* the reaction Ru(CH2CHCH2)2(cod)* → Ru(CH2CHCH2)(CH2CCH2)(cod)* + H* on Ru(0001) precovered with 7.5 NH per nm², 1.59 nm² cell, cod: 1,5-cyclooctadiene: optB88-vdW//rev-vdW-DF2 (remark: the same calculation in rev-vdW-DF2 missed its lab check on clean surfaces' barriers; the layer has a lower arrangement that the search missed; it binds differently on the clean surface) energy of the transition state less that on the clean surface, both relative to the gas 0.80 eV
* reaction Ir(EtCp)(CO)2* → Ir(cyclo[C(CHCH3)CHCHCHCH])(CO)2* + H* on Ir(111) precovered with 5.6 CO per nm², supercell area of 1.61 nm²: rev-vdW-DF2 (remark: this method missed its lab check on clean surfaces' barriers; it binds differently on the clean surface) energy of the transition state less that on the clean surface, both relative to the gas 1.14 eV